Calculated properties

crystal & symmetry & experiment & theory & result \\
\hline
ferroelectric orthorhombic hafnium dioxide & - & HfO2 (phase not stated): density = 10.2 g/cm³ & DFT (PBE) & crystal density 10.22 g cm⁻³; average distance from each atom to its closest neighbor 2.082 Å; unit-cell edge length a 5.287 Å; unit-cell parameter b 5.073 Å; lattice constant c 5.101 Å; shortest interatomic distance involving Hf 2.054 Å \\
GePbCSn & Pmm2 & - & DFT (PBE) & crystal density 6.959 g cm⁻³; average distance from each atom to its closest neighbor 2.392 Å; unit-cell edge length a 3.644 Å; unit-cell parameter b 4.292 Å; lattice constant c 6.263 Å; avg. NN distance at the Pb site (2 neighbors) 2.447 Å \\
orthorhombic As2MgO6 & Cmmm & - & DFT (PBEsol) & crystal density 5.099 g cm⁻³; average distance from each atom to its closest neighbor 1.819 Å; unit-cell edge length a 6.153 Å; unit-cell parameter b 6.540 Å; lattice constant c 8.745 Å \\
fluorite-type SnO2 & Fm-3m & SnO2 (tetragonal, P42/mnm): density = 7 g/cm³ & DFT (PBE) & crystal density 7.420 g cm⁻³; average distance from each atom to its closest neighbor 2.221 Å; unit-cell edge length a 5.129 Å; shortest interatomic distance involving Sn 2.221 Å \\
HfZn3 & I4/mmm & - & r2SCAN meta-GGA & crystal density 9.780 g cm⁻³; average distance from each atom to its closest neighbor 2.731 Å; unit-cell edge length a 4.119 Å; lattice constant c 15.00 Å; avg. NN distance at the Zn site (12 neighbors) 2.829 Å \\
MgLaLuO4 & I4mm & - & r2SCAN meta-GGA & crystal density 7.601 g cm⁻³; average distance from each atom to its closest neighbor 2.054 Å; unit-cell edge length a 3.815 Å; lattice constant c 12.07 Å; avg. NN distance at the Lu site (9 neighbors) 2.539 Å \\
tetragonal CaO6SrZr2 & I-42m & - & DFT (PBEsol) & crystal density 5.050 g cm⁻³; average distance from each atom to its closest neighbor 2.169 Å; unit-cell edge length a 5.677 Å; lattice constant c 8.287 Å; avg. NN distance at the Zr site (6 neighbors) 2.082 Å \\
trigonal SSeZn2 & P3m1 & - & DFT (PBE) & crystal density 4.599 g cm⁻³; average distance from each atom to its closest neighbor 2.390 Å; unit-cell edge length a 3.945 Å; lattice constant c 6.478 Å; avg. NN distance at the Zn site (4 neighbors) 2.421 Å \\